According to RPBE//r2SCAN+rVV10, a neutral Ge atom on Ga's site in clean GaP(110) (1.25 nm² cell) (remark: r2SCAN+rVV10 missed its lab check) has a ΔE$_{seg}$ from layer 6 to the surface layer, negative when the atom prefers the surface layer of -0.89 eV, a subsurface segregation energy from layer 6 to layer 2, negative if favored of -0.34 eV, an E(layer 3) − E(layer 6) of -0.28 eV and an E$_{seg}$(6→4), negative = favourable of -0.14 eV. According to rev-vdW-DF2//r2SCAN+rVV10, a neutral Cd atom on Ga's site in clean GaSb (110) (cell cross-section 1.58 nm² parallel to the surface) (remark: r2SCAN+rVV10 missed its lab check) has a ΔE$_{seg}$ from layer 6 to the surface layer, negative when the atom prefers the surface layer of -0.23 eV, a subsurface segregation energy from layer 6 to layer 2, negative if favored of -0.20 eV, an E(layer 3) − E(layer 6) of 0.00 eV and an E$_{seg}$(6→4), negative = favourable of -0.01 eV. According to rev-vdW-DF2//r2SCAN+rVV10, a neutral Be atom on In's site in clean InP (110) (cell cross-section 1.47 nm² parallel to the surface) (remark: r2SCAN+rVV10 missed its lab check; may include the trapping of the dopant's carrier) has a ΔE$_{seg}$ from layer 6 to the surface layer, negative when the atom prefers the surface layer of 0.14 eV, a subsurface segregation energy from layer 6 to layer 2, negative if favored of 0.08 eV, an E(layer 3) − E(layer 6) of -0.02 eV and an E$_{seg}$(6→4), negative = favourable of -0.02 eV. At the r2SCAN+rVV10 level, a neutral Sn atom on In's site in clean InSb (110) (cell cross-section 1.80 nm² parallel to the surface) (remark: this method missed its lab check) shows a ΔE$_{seg}$ from layer 6 to the surface layer, negative when the atom prefers the surface layer of -0.54 eV, a subsurface segregation energy from layer 6 to layer 2, negative if favored of -0.10 eV, an E(layer 3) − E(layer 6) of -0.09 eV and an E$_{seg}$(6→4), negative = favourable of -0.01 eV. According to rev-vdW-DF2//r2SCAN+rVV10, a neutral Sb atom on As's site in clean (110) surface of GaAs strained in-plane by −3.0% (cell cross-section 1.27 nm² parallel to the surface) (remark: r2SCAN+rVV10 missed its lab check) has a ΔE$_{seg}$ from layer 6 to the surface layer, negative when the atom prefers the surface layer of -0.49 eV, a subsurface segregation energy from layer 6 to layer 2, negative if favored of -0.11 eV, an E(layer 3) − E(layer 6) of -0.11 eV and an E$_{seg}$(6→4), negative = favourable of -0.01 eV. At the r2SCAN+rVV10 level, a neutral Be atom on In's site in clean InSb (110) (cell cross-section 1.80 nm² parallel to the surface) (remark: this method missed its lab check) shows a ΔE$_{seg}$ from layer 6 to the surface layer, negative when the atom prefers the surface layer of 0.30 eV, a subsurface segregation energy from layer 6 to layer 2, negative if favored of 0.13 eV, an E(layer 3) − E(layer 6) of 0.00 eV and an E$_{seg}$(6→4), negative = favourable of -0.01 eV. According to rev-vdW-DF2//r2SCAN+rVV10, a neutral Al atom on Ga's site in clean GaAs(110), strained by −3.0% in its plane (1.27 nm² cell) (remark: r2SCAN+rVV10 missed its lab check) has a ΔE$_{seg}$ from layer 6 to the surface layer, negative when the atom prefers the surface layer of 0.22 eV, a subsurface segregation energy from layer 6 to layer 2, negative if favored of 0.00 eV, an E(layer 3) − E(layer 6) of 0.01 eV and an E$_{seg}$(6→4), negative = favourable of 0.00 eV. According to RPBE//r2SCAN+rVV10, a neutral Pb atom on Ge's site in Ge(110) surface covered with adsorbed hydrogen (cell cross-section 1.36 nm² parallel to the surface) (remark: r2SCAN+rVV10 missed its lab check) has a ΔE$_{seg}$ from layer 6 to the surface layer, negative when the atom prefers the surface layer of 0.08 eV, a subsurface segregation energy from layer 6 to layer 2, negative if favored of -0.10 eV, an E(layer 3) − E(layer 6) of -0.02 eV and an E$_{seg}$(6→4), negative = favourable of -0.01 eV.